Calculated properties

r2SCAN+rVV10 gives the reaction Cl(g) + H* → HCl(g) (abstraction by a radical) at a surface Si atom on H-covered 4H-SiC(11-20) (periodic surface cell, 1.07 nm²) (remark: not checked against measurements; other bonds change too) an energy of the separated products relative to the separated reactants of -0.70 eV, a ΔE_rxn from the separated reactants to the adsorbed products, prior to desorption of -1.12 eV and a product desorption energy of 0.42 eV.
optB88-vdW//rev-vdW-DF2 predicts that the reaction CH2CC* → CHCC* + H* on Si/Ti-terminated Ti5Si3(0001) (remark: not checked against measurements; the program warned about an electronic state) has a reaction energy with each species adsorbed separately of -1.12 eV.
RPBE//r2SCAN+rVV10 predicts that the etch step (*N)3Si(NH2) + HF(g) + NH3(g) → (*N)2SiF(NH2) + *NH + NH3(g) (HF breaking the Si-N back bond, with NH3 as the proton's relay) on Si3N4 (amorphous, surface NH2: 4.3 nm⁻², surface NH: 4.3 nm⁻²) (Si site with initial Si-N bond lengths of 1.73, 1.73, 1.79 and 1.79 Å, cleavage of the 1.79 Å bond, 1.16 nm² surface cell) (remark: not checked against measurements; its edge-sharing tetrahedra may be unusually reactive; one patch of a glass that a learned potential made; one site of one small amorphous model; other bonds change too; the product has a lower form; the surface is metastable, as it has a lower form) has a ΔE_rxn with reactants and products at infinite separation of 0.21 eV and a ΔE (separated reactants → adsorbed products) of 0.27 eV.
RPBE//r2SCAN+rVV10 predicts that the etch step (*C)3CF + F(g) → (*C)2CF2 + *C• (F• breaking the C-C back bond) on fluorine-terminated diamond(111), one F atom per top C (0.88 nm^2 surface supercell) (remark: not checked against measurements; its electronic state is in doubt) has an energy of the product relative to the separated reactants of 5.39 eV.
r2SCAN+rVV10//rev-vdW-DF2 predicts that the reaction NH* + O* → OH* + N* on Al/Cu-terminated θ-CuAl2(101) (remark: not checked against measurements; the surface itself rearranges) has a reaction energy with each species adsorbed separately of 0.71 eV.
rev-vdW-DF2//r2SCAN+rVV10 predicts that the reaction CH3* + H* → CH4(g) (recombinative desorption) at facing atoms of two dimer rows (Ge-CH3 and Sn-H) on otherwise H-covered Ge(001) with a (2×1) reconstruction (periodic surface cell, 2.56 nm²) (remark: not checked against measurements) has a reaction energy including product desorption of 0.83 eV, an E_rxn, adsorbed final state, no desorption of 0.70 eV and a product desorption energy of 0.13 eV.
PBE0-D3(BJ) on r2SCAN+rVV10 geometries gives the reaction Si-O + H2 → Si-H + H-O of one molecule with one Si-O bond in borosilicate glass with an atomic ratio B:Si = 4:15 (modeled as Si30B8O72) (3-bond average, typical sites) (remark: the same calculation in r2SCAN+rVV10 missed its lab check on reaction energies; the glass is a bond-switching model) a ΔE_rxn (vs. free molecule + empty glass, negative = favourable) of 1.30 eV.
optB88-vdW//rev-vdW-DF2 predicts that the reaction ZrCpCl3* + Al* → ZrCpCl2* + AlCl* on Al-terminated D023-ZrAl3(110) (remark: this method puts whole depositions too far uphill) has a reaction energy with each species adsorbed separately of -0.14 eV.
optB88-vdW//rev-vdW-DF2 predicts that the reaction Ni(iPr-amd)2* → Ni(CH3CH(CH3)NC(CH3)NC(CH3)CH3)(iPr-amd)* + H* on Al-terminated Ni2Al3(10-11) (iPr-amd: N,N'-diisopropylacetamidinate) (remark: this method puts whole depositions too far uphill) has a reaction energy with each species adsorbed separately of -0.14 eV.
HSE06-D3(BJ)//r2SCAN+rVV10 gives the reaction GeH3SiH3(g) → GeH3* + SiH3* (dissociative adsorption) at neighbouring atoms of two dimers in one row (bare Si and bare Si) on otherwise H-covered Si(001) with a (2×1) reconstruction (periodic surface cell, 2.36 nm²) (remark: not checked against measurements; other bonds change too; the product isn't quite the equation's) an E(product) − E(separated reactants) of -1.56 eV.
ωB97M-V//r2SCAN+rVV10 gives the etch step *Zn + *SH + HI(g) → *Zn-I + H2S(g) (HI turning SH into H2S) on zinc-blende ZnS(110), with one H2S for each top Zn, a third of them split into SH and H (1.22 nm² cell) (remark: not checked against measurements) a ΔE (separated reactants → separated products) of -0.70 eV, an overall reaction energy at the most favorable site found, separated reactants to separated products of -0.71 eV and a ΔE_rxn (separated reactants → adsorbed products, before desorption) of -0.15 eV.
optB88-vdW//rev-vdW-DF2 predicts that the reaction NiCl2* + H* → NiCl* + HCl* on Ni-terminated δ-Ni2Si(100) (axes b < a < c) precovered with 11.5 H per nm² (cell cross-section 1.05 nm^2) (remark: this method puts whole depositions too far uphill; an adsorbed state may be short-lived) has a reaction energy with each species adsorbed separately of -0.24 eV.
RPBE//rev-vdW-DF2 gives *Al(CH3)ClF → *Al(CH3)Cl + *F on the Al/Ru-terminated RuAl(110) facet (remark: this method puts whole depositions too far uphill) a reaction energy with each species adsorbed separately of 0.61 eV.
HSE06-D3(BJ)//r2SCAN+rVV10 gives the etch step (*N)(*O)2Si(OH) + H2O(g) → (*N)(*O)Si(OH)2 + *OH (H2O breaking the Si-O back bond) on amorphous Si2N2O with surface concentrations [NH2] = 1.7 nm⁻², [OH] = 3.4 nm⁻² and [NH] = 3.4 nm⁻² (Si site, reactant r(Si-O) = 1.62, 1.63, 1.63 Å and r(Si-N) = 1.71 Å, rupture of the 1.63 Å bond, A_cell = 1.18 nm²) (remark: not checked against measurements; its edge-sharing tetrahedra may be unusually reactive; one patch of a glass that a learned potential made; one site of one small amorphous model; the surface is metastable, as it has a lower form) an energy change on forming the product from the separated reactants of 0.41 eV.
rev-vdW-DF2 gives the elementary step Ta(CH3O)(NH3)* → Ta(CH3O)(NH2)* + H* on the N-terminated (10-11) surface of ε-phase TaN (remark: this method puts whole depositions too far uphill) a reaction energy with each species adsorbed separately of -1.56 eV.
rev-vdW-DF2//r2SCAN+rVV10 predicts that the reaction O-H* + O-Si(OH)3* → (O)2Si(OH)2* + H2O (condensation; following O-H* + SiCl4 → O-SiCl3* + HCl and then O-SiCl3* + H2O → O-SiCl2(OH)* + HCl and then O-SiCl2(OH)* + H2O → O-SiCl(OH)2* + HCl and then O-SiCl(OH)2* + H2O → O-Si(OH)3* + HCl; the grafted Si is bonded to one O of the surface) on a-SiO2 at a surface coverage of 4.1 OH/nm² (slab area 1.45 nm² per cell) (remark: not checked against measurements; one patch of a glass that a learned potential made) has a ΔE_rxn (to separated products) of 0.76 eV, an E_rxn to the separated products, at the best site found of 0.56 eV, a reaction energy to the bound products, pre-desorption of 0.26 eV and a gaseous product desorption energy of 0.49 eV.